Calculated properties

Calculations on NbCoPb(110) surface (F-43m) (4.2 Å thick film) with GGA-PBE yield a work function of 4.11 eV.
With GGA-PBEsol, we obtain for zinc-blende CdTe(110) surface (F-43m) (6.8 Å thick film) (remark: doubtful: it includes the strain energy of another functional's geometry) a specific surface energy of 0.30 J/m².
With PBE+D3(BJ), we obtain for MgPb(100) surface (Pmma) (13.3 Å thick film) a work function of 3.89 eV.
With MACE-MPA-0 (machine-learned potential), we obtain for Ga5P4Sb (Imm2) (remark: without LO-TO splitting) an ω_max(Γ) of 353 1/cm.
Calculations on HfSi(10-10) surface (P6_3/mmc) (13.0 Å thick film) with GGA-PBEsol (remark: doubtful) yield a N(E) within ~0.2 eV of E_F of 0.275 states/eV per atom.
With r2SCAN meta-GGA, we obtain for MgCd2SeTe2(010) surface (Cm) (6.7 Å thick film) a mean nearest-neighbour distance of 2.645 Å, a height difference between the highest and lowest nuclei in the film of 5.008 Å and a shortest interatomic distance of 2.499 Å.
In the lab, Cu (Fm-3m) shows a mean surface energy of 1.75 J/m² (in ultra high vacuum or helium). Calculations on hcp Cu(11-20) surface (7.7 Å thick film) with EAM (force field) yield a specific surface energy of 2.09 J/m².
With PET-OMat-S (machine-learned potential), we obtain for zinc-blende GeC (F-43m) a Θ_D (elastic) of 706.2 K.
Calculations on an atomically thin sheet of GeSSe (P3m1) (1L) with r2SCAN+D3(BJ) (remark: doubtful) yield a CBM depth below vacuum of 5.53 eV.
With PBE+D3(BJ), we obtain for an atomically thin sheet of Sn3S2Se3Te a CBM depth below vacuum of 5.30 eV.
Experiment gives bulk CaSe (NaCl structure, Fm-3m) a band gap of 3.85 eV (2 K, indirect, X-Gamma). Calculations on NaCl-type CaSe(001) surface (14.7 Å thick film) with PBE+D3 yield a calculated band-gap energy of 2.34 eV.
With r2SCAN meta-GGA, we obtain for the neutral Ga vacancy (V_{Ga}) (site 2 of 2) in In3Ga2AlN6 (Cm) (36 atoms/cell) an average nearest-neighbor outward relaxation at the defect site of 0.268 Å and a maximum change in position of a host atom of 0.314 Å.
Calculations on ScTaPd2Sn2(11-20) surface (R3m) (4.5 Å thick film) with GGA-PBE yield a specific surface energy of 1.38 J/m².
With DFT-LDA, we obtain for Cd2HfZrO6 (R3) a hole conductivity effective mass (directional harmonic mean) of 2.133 mₑ and an enthalpy of mixing ΔH_mix from the R3c end members CdZrO3 and CdHfO3 of 0.647 meV atom⁻¹.
Calculations on HfTiV2O8 (P1) with PET-OMat-S (machine-learned potential) yield a shear sound speed (polycrystalline) of 4.110 km s⁻¹ and a Θ_D (elastic) of 611.6 K.
Calculations on InAl2AsSb2(11-20) surface (P3m1) (4.4 Å thick film) with GGA-PBE yield a specific surface energy of 0.35 J/m².
With GGA-PBEsol, we obtain for Ru2Ir(0001) surface (P-3m1) (19.7 Å thick film) a mean nearest-neighbour distance of 2.638 Å, a height difference between the highest and lowest nuclei in the film of 17.43 Å and a shortest interatomic distance of 2.633 Å.
Measurements on NbN (phase not stated) find a formation enthalpy of -59 kcal/mol, or -1.28 eV/atom (298 K). Calculations on WC-type NbN (P-6m2) with RPBE (remark: doubtful: it includes the strain energy of another functional's geometry) yield an E_form of -1.00 eV/atom.
With LAK, we obtain for 2H-AlP(10-10) surface (16.7 Å thick film) (remark: doubtful: it includes the strain energy of another functional's geometry) a specific surface energy of 0.98 J/m².
With DFT-LDA, we obtain for substitutional Ga on the Ge site (Ga_{Ge}) in GeBiSbTe4 (R3m) (1 out of 4) (remark: doubtful: it includes the strain energy of another functional's geometry) a substitutional energy of -0.16 eV.
Calculations on an atomically thin sheet of SnSTe (P3m1) (1L) with r2SCAN+D3(BJ) (remark: doubtful) yield a work function of 4.84 eV.
Calculations on AlIn3PAs3 (Amm2) with GGA-PBEsol yield a mean atomic volume of 26.1 Å3/atom.
Calculations on GaAlN2(010) surface (Cm) (6.3 Å thick film) with GGA-PBE yield a calculated band-gap energy of 2.21 eV.
With r2SCAN meta-GGA, we obtain for a (100)-cut slab of LaCoSi (about 8 Å thick, orientation given in the ordered crystal's axes, with arsenic in place of the outermost silicon) a work function of 2.65 eV.